Calculated properties

We ran LAK on r2SCAN geometries on an O atom (bonded to 2 Ga and 1 Zn; 3.46 Å from the defect) at an O vacancy holding one H (charge -1; as H on metal; the missing O was bonded to 2 Ga and 1 Zn; nearest metals Ga at 1.4 Å, Zn at 1.8 Å, Ga at 2.2 Å, Ga at 3.1 Å and Ga at 3.2 Å) in amorphous Ga-Zn oxide (Ga:Zn = 2:1) (remark: such values missed their lab check; a learned potential made the glass; metals trap two of the electrons) and found that its ¹⁷O quadrupolar coupling constant C_Q is 4.57 MHz.